Q: What does HSE06 give for S substituting for As in La2PdZnAs2O2 (space group P-4m2) (1 in 8)?
A: The density of states within about 0.4 eV of the Fermi energy is 0.209 states/eV per atom.

Task: estimate the r2SCAN+SOC result for In on the Mg site in MgCuP (magnesium copper phosphide) (space group P6₃/mmc) (1-in-24 replacement).
Answer: density of states within about 0.4 eV of the Fermi energy 0.102 states/eV per atom

Task: estimate the r2SCAN+SOC result for neutral antisite Rh on the Ta sublattice in Ta-Ru-Rh compound TaRuRh₂ (space group P4/mmm) (32-site supercell).
Answer: density of states within about 0.4 eV of the Fermi energy 0.817 states/eV per atom

Q: What does M11-L give for ScIr2As2 (space group Fmmm)?
A: The density of states within about 0.4 eV of the Fermi energy is 0.562 states/eV per atom.

Q: What does HSE06 give for neutral antisite Zn on the Ga sublattice in Ir-Zn-Ga compound IrZnGa₄ (space group I4/mcm) (24-site supercell)?
A: The density of states within about 0.4 eV of the Fermi energy is 0.346 states/eV per atom.

Task: estimate the r2SCAN+SOC result for Sn substituting for Al in V2Ir3Al (space group P4/mmm) (1 in 4).
Answer: density of states within about 0.4 eV of the Fermi energy 0.774 states/eV per atom

Q: What does optPBE-vdW give for the Pu-Ir compound PuIr₂ (space group Fd3̄m)?
A: The density of states within about 0.4 eV of the Fermi energy is 2.124 states/eV per atom, the spin polarization near EF is 73.06 % and the largest atomic spin magnetic moment is 4.989 Bohr magnetons.

Q: What does N12 give for Sr₃RuO₆ (strontium ruthenium oxide) (space group R3̄)?
A: The density of states within about 0.4 eV of the Fermi energy is 0.411 states/eV per atom, the spin polarization near EF is 82.51 % and the largest atomic spin magnetic moment is 1.313 Bohr magnetons.

Q: What does HSE06 give for ZrTaNb₄N₆ (zirconium tantalum niobium nitride) (space group P3m1)?
A: The density of states within about 0.4 eV of the Fermi energy is 0.168 states/eV per atom.

Task: estimate the r2SCAN result for ordered HfZr₀.₅Ti₀.₅O (space group C2/m).
Answer: density of states within about 0.4 eV of the Fermi energy 0.291 states/eV per atom and HfTiO–HfZrO mixing energy (P2/m endmembers as reference) 27.24 meV/atom

Q: What does LAK give for Sc2SiGe (space group Pm)?
A: The density of states within about 0.4 eV of the Fermi energy is 0.457 states/eV per atom.

Task: estimate the HSE12s result for the neutral Mn vacancy in V-Mn-In compound V₆MnIn (space group Pm3̄) (32-site supercell).
Answer: density of states within about 0.4 eV of the Fermi energy 0.782 states/eV per atom